r2SCAN ΔSCF on r2SCAN+rVV10 geometries gives an In atom (in C2H6In; bonded to 2 C, and to 2 O of the surface) of the adsorbed product of the step O-H* + InMe3 → O-InMe2* + CH4 on AlN(10-10) surface with every topmost Al capped by one OH and every topmost N by one H (areal coverage of 1.08 per square nanometer) (remark: not checked against measurements; the surface is metastable, as it has a lower form; the product may have lower forms) a core-level In 3d5/2 binding-energy shift (relative to In bonded to 3 C in gaseous InMe3) of -1.24 eV, an initial-state part of the In 3d5/2 shift (relative to In bonded to 3 C in gaseous InMe3) of -0.29 eV and a final-state (screening) part of the In 3d5/2 shift (relative to In bonded to 3 C in gaseous InMe3) of -0.95 eV.

HSE06 ΔSCF on r2SCAN+rVV10 geometries gives a surface In atom (bonded to 5 O; 1.5 Å below the adsorbate-free surface's top heavy atom) beside the adsorbed product of the step O-GaEt2* + H2O → O-GaEt(OH)* + C2H6 (earlier: GaEt3 binds at O-H and loses Et as C2H6) on hydroxylated bixbyite In2O3(111) surface with 3.4 bridging OH groups per nm² (areal coverage of 0.56 per square nanometer) (remark: its lab check passed, but had no case like this; the product may have lower forms) a core-level In 3d5/2 binding-energy shift (relative to the substrate's own line) of 0.56 eV.

PBEsol ΔSCF on r2SCAN+rVV10 geometries predicts that a surface In atom (bonded to 3 P, and to O of the adsorbate; 0.4 Å below the adsorbate-free surface's top heavy atom) beside intact adsorbed hexafluoroacetylacetone (enol) on bare InP(110) (coverage 0.68 per nm²) (remark: its lab check passed, but had no case like this) has a core-level In 3d5/2 binding-energy shift (relative to the substrate's own line) of -0.19 eV.

PBEsol ΔSCF on r2SCAN+rVV10 geometries predicts that a surface In atom (bonded to 3 As, and to 2 O of the adsorbate; 2.4 Å below the adsorbate-free surface's top heavy atom) beside intact adsorbed RuO4 on bare (110) face of In0.5Ga0.5As (areal coverage of 0.69 per square nanometer) (remark: its lab check passed, but had no case like this; the alloy is an ordered stand-in; a bond of the surface opens) has a core-level In 3d5/2 binding-energy shift (relative to the substrate's own line) of -0.02 eV.